Simulation summary

Crystal, Space group, Case, Method, Remark, Result
TaNb6Ru7, P-1, "Hf substituting for Nb (8-fold site), 1 in 12", GGA-PBEsol, -, density of states within about 0.4 eV of the Fermi level 0.518 states/eV per atom
ordered Hf₀.₂₅Zr₁.₇₅S, No. 36, dopants far apart, GFN1-xTB (tight binding), -, density of states within about 0.4 eV of the Fermi level 4.094 states/eV per atom; interaction energy of the pair (negative for attraction) -1.446 eV
Nb₄Ir₃Rh, No. 47, "neutral v_Ir (next to 2 Ir, 8 Nb and 2 Rh), calculated in a cell of 32 atoms", HSE, -, density of states within about 0.4 eV of the Fermi level 0.675 states/eV per atom
IrSn, P-3m1, "Mg substituting for Sn, 1 in 18", r²SCAN, -, density of states within about 0.4 eV of the Fermi level 0.404 states/eV per atom
Sr₂Pd₄P₃, No. 119, "Te_P (4-fold site), sublattice concentration 1/15", r2SCAN+D3(BJ)-ATM, -, density of states within about 0.4 eV of the Fermi level 0.373 states/eV per atom
Zr₃C₂, No. 71, -, AM05, -, density of states within about 0.4 eV of the Fermi level 0.492 states/eV per atom
NiSi (nickel monosilicide), No. 59, "Sn_Si, sublattice concentration 1/16", r²SCAN, "doubtful: the cells may differ in a second way, such as a distortion that only some of them made, so their differences needn't come from the stated change", density of states within about 0.4 eV of the Fermi level 0.291 states/eV per atom
LaPdGa, No. 187, "neutral Pdᵢ, calculated in a cell of 36 atoms", HSE12s, -, density of states within about 0.4 eV of the Fermi level 0.621 states/eV per atom
PtPd₃Au₂, No. 123, "neutral Pd_Au, calculated in a cell of 24 atoms", HSE12s, -, density of states within about 0.4 eV of the Fermi level 0.795 states/eV per atom
Hf₂ZrNi₂Si₃, No. 12, -, r²SCAN, -, density of states within about 0.4 eV of the Fermi level 0.501 states/eV per atom
HfNb₃Mo₂N₆, No. 156, "O_N (site 5 of 6), with 16.7% oxygen", r²SCAN, -, density of states within about 0.4 eV of the Fermi level 0.407 states/eV per atom
CeSeH, No. 194, "Te_Se, sublattice concentration 1/8", SOGGA, -, density of states within about 0.4 eV of the Fermi level 2.152 states/eV per atom; spin polarisation near the Fermi level 74.83 %; net spin moment of the cell 7.684 μB; largest spin moment on one atom 0.874 μB
Hf6RuGa2, P-62m, "Ge substituting for Ga, 1 in 6", optB88-vdW, -, density of states within about 0.4 eV of the Fermi level 0.933 states/eV per atom
Ti₃Nb₂Al₂, No. 166, -, GGA-PBEsol, -, density of states within about 0.4 eV of the Fermi level 1.084 states/eV per atom
HfSnS2Te2, P-3m1, "neutral S vacancy, 24-atom cell", HSE12s, -, density of states within about 0.4 eV of the Fermi level 0.148 states/eV per atom
Ru4Al3B2, P4/mmm, "neutral Al-on-B antisite, 36-atom cell", GGA-PBEsol, -, density of states within about 0.4 eV of the Fermi level 0.314 states/eV per atom
Mn2Pd5Cu, I4/mmm, -, HISS, -, density of states within about 0.4 eV of the Fermi level 0.317 states/eV per atom; spin polarisation near the Fermi level -16.87 %; largest spin moment on one atom 4.567 μB
Ru₃CoAl₄, No. 123, -, LDA, -, density of states within about 0.4 eV of the Fermi level 0.705 states/eV per atom
Ta₂Nb₃VC₃, No. 156, -, GGA-PBEsol, -, density of states within about 0.4 eV of the Fermi level 0.472 states/eV per atom
Ca₂Ru₂O₇, No. 141, -, GGA-PBEsol, -, density of states within about 0.4 eV of the Fermi level 0.651 states/eV per atom
Ba₂Pt₂InSnGe₄, No. 99, -, HSE, -, density of states within about 0.4 eV of the Fermi level 0.293 states/eV per atom
HfZrCS, P-6m2, "F substituting for C, 1 in 8", SOGGA, -, density of states within about 0.4 eV of the Fermi level 0.304 states/eV per atom
NiAs-type titanium monosulfide, -, -, WC, -, density of states within about 0.4 eV of the Fermi level 0.628 states/eV per atom
CaRu4Sn6, I-42m, "Ga substituting for Sn (site 1 of 2), 1 in 18", HSE, -, density of states within about 0.4 eV of the Fermi level 0.456 states/eV per atom